Within DFT (r2SCAN), an ordered substitutional alloy with La occupying 1/16 of the W sites in W in Im-3m (neutral W15La cell of symmetry Pm-3m) (remark: good to about 1 Å³) is found to have a volume change per La atom relative to the pure host of 8.0 Å³.